Cu₂HgRuSe₄ (Pca2₁) by r²SCAN+rVV10 => ΔE_f -0.27 eV/atom